First-principles data

compound, symmetry, functional, result
La2MnO2Se2, Cmc21, DFT (r2SCAN), hole mass (along b) 2.2 m_e; hole mass (along a) 2.5 m_e
tetragonal V₂AgF₁₁, "I4/mcm, #140", DFT (r2SCAN), hole mass (in the ab plane) 19 m_e; hole mass (along c) 12 m_e
tetragonal Eu₂Rb₂SbAs, "P4mm, #99", r²SCAN+rVV10, hole mass (in the ab plane) 41 m_e
monoclinic NbHgI₆, "C2/m, #12", r²SCAN+rVV10, hole mass (along [101]) 0.35 m_e; hole mass (along b) 4.1 m_e; hole mass (along [10−1]) 6.0 m_e
monoclinic C₆H₄BrNO, "P2₁/c, #14", r²SCAN+rVV10, hole mass (along b) 6.2 m_e
monoclinic UNa₂GeTe₄, "P2/m, #10", r²SCAN+rVV10, hole mass (along b) 0.33 m_e; hole mass (along a) 11 m_e; hole mass (normal to the ab plane) 22 m_e
orthorhombic ReSm₃O₇, "Amm2, #38", DFT (r2SCAN), hole mass (along a) 1.8 m_e; hole mass (along b) 3.4 m_e; hole mass (along c) 8.8 m_e
trigonal Pu₂TlRb₃O₉, "P3̄m1, #164", DFT (r2SCAN), hole mass (in the ab plane) 4.2 m_e; hole mass (along c) 1.3 m_e
AgAl5Se8, C2, DFT (r2SCAN), hole mass (at 12° from the normal to the bc plane) 0.92 m_e; hole mass (at 12° from c) 1.8 m_e; hole mass (along b) 3.1 m_e
rhombohedral DyRbO₂, "R3̄m, #166", DFT (r2SCAN), hole mass (in the ab plane) 1.8 m_e; hole mass (along c) 3.5 m_e
rhombohedral ZrAc₂P₂N₆, "R3̄m, #166", DFT (r2SCAN), hole mass (in the ab plane) 1.2 m_e; hole mass (along c) 0.46 m_e
tetragonal Yb₂Ba₃O₅Cl₂, "I4/mmm, #139", DFT (r2SCAN), hole mass (in the ab plane) 3.1 m_e
monoclinic Na₂Cs₂P₂Se₆, "C2/m, #12", r²SCAN+rVV10, hole mass (along b) 0.62 m_e; hole mass (along a) 0.99 m_e; hole mass (normal to the ab plane) 17 m_e
monoclinic Tl₂SeS₄, "C2/m, #12", r²SCAN+rVV10, hole mass (along c) 0.17 m_e; hole mass (along b) 1.1 m_e; hole mass (normal to the bc plane) 1.8 m_e
monoclinic Sn₂OF₂, "P2₁/m, #11", r²SCAN+rVV10, hole mass (at 21° from the normal to the bc plane) 0.81 m_e; hole mass (along b) 0.97 m_e; hole mass (at 7° from [10−1]) 1.9 m_e
rhombohedral SnIn₂SrBr₆, "R3, #146", r²SCAN+rVV10, hole mass (in the ab plane) 1.2 m_e; hole mass (along c) 3.1 m_e